At the DD-PBE0 on HSE06 geometries level, a pair made of a fluorine interstitial and a substitutional germanium impurity at the gallium site in hexagonal GaN (charge +1, spin 1/2, about C1 symmetry, nucleus: Ga with 4 N at 1.94 to 2.00 Å, 1.94 Å from the atom with the most spin) (remark: this charge is never the stable one) shows a nuclear quadrupole coupling constant (NQCC) of gallium-69 of -17.9 MHz and a site spin magnetisation (Voronoi-cell integration) of -0.006 electrons.